Calculated properties

- unpassivated, adsorbate-free Ge(001) surface, 2×1, reaction AsH2C(CH3)3(g) → AsHC(CH3)3* + H* (dissociative adsorption) at the two atoms of one dimer (bare Ge and bare Ge), 2.56 nm² supercell: transition-state theory on HSE06-D3(BJ)//r²SCAN+rVV10 (remark: r2SCAN+rVV10 missed its lab check on barriers) base-10 logarithm of the rate constant (s⁻¹) at 300 °C, with the adsorbed state as the initial state 6.1, base-10 logarithm of the rate constant (s⁻¹) at 400 °C, with the adsorbed state as the initial state 7.1, base-10 logarithm of the rate constant (s⁻¹) at 500 °C, with the adsorbed state as the initial state 7.8